Calculated properties

formula & symmetry & case & theory & remark & PAW-sphere p spin population of the atom [electrons] \\
\hline
HfSiO4 & I41/amd & Fe on Hf's site, charge +1, spin 7/2, about C1 symmetry, nucleus: O with 1 Si at 1.63 Å, 1 Fe at 1.98 Å and 1 Hf at 2.26 Å, 1.98 Å from the atom with the most spin & HSE & - & 0.082 \\
rutile GeO2 & P4_2/mnm & Cu_Ge, charge 0, spin 3/2, about Cs symmetry, nucleus: O with 2 Ge at 1.97 to 2.02 Å and 1 Cu at 1.98 Å, 1.98 Å from the atom with the most spin & HSE & - & 0.755 \\
monoclinic ZrO2 & P21/c & Ca on Zr's site next to Si on Zr's site, charge -1, spin 1/2, about C1 symmetry, nucleus: O with 3 Zr at 2.03 to 2.14 Å, 2.73 Å from the atom with the most spin & HSE & this charge is never the stable one & 0.023 \\
monoclinic HfO2 & P21/c & Y on Hf's site next to interstitial Cu, charge +1, spin 1/2, about C1 symmetry, nucleus: O with 1 Cu at 1.91 Å, 2 Hf at 2.10 to 2.18 Å and 1 Y at 2.26 Å, 1.91 Å from the atom with the most spin & HSE & - & 0.077 \\
alpha-quartz SiO2 & - & (Zr_Si + C_O) complex, charge +1, spin 1/2, about C1 symmetry, nucleus: O with 2 Si at 1.60 to 1.61 Å, 3.12 Å from the atom with the most spin & HSE & a lower, rearranged state exists & 0.004 \\
rutile SnO2 & P4_2/mnm & (In_Sn + In_Sn) complex, charge +1, spin 3/2, about C1 symmetry, nucleus: O with 2 Sn at 2.16 to 2.17 Å and 1 In at 2.29 Å, 2.93 Å from the atom with the most spin & HSE & a lower, rearranged state exists; a state with opposed spins is lower; the ground state is unsure & 0.715 \\
cubic BN & - & (V_B + Si_B) complex, charge 0, spin 1, about Cs symmetry, nucleus: N with 3 B at 1.50 to 1.52 Å, 2.8 Å from the atom with the most spin, mean of 2 alike & HSE & - & 0.330 \\
α-Al2O3 & - & Ir_Al, charge -1, spin 1/2, about C1 symmetry, nucleus: O with 4 Al at 1.85 to 2.01 Å, 4.75 Å from the atom with the most spin & HSE & - & 0.004 \\
β-Ga2O3 & C2/m & Cl on O's site next to Zn on Ga's site, charge +1, spin 1/2, on the Ga site with 4 O at a mean 1.84 Å and the O site with 3 Ga at a mean 1.91 Å, about C1 symmetry, nucleus: O with 2 Ga at 1.90 to 2.01 Å and 1 Zn at 1.93 Å, with the most spin & HSE & - & 0.536 \\